BeInGeN3 (Cc) by DFT-HSE06 → calculated smallest valence-to-conduction band separation at the same k-point 3.05 eV, calculated band gap with SOC 3.04 eV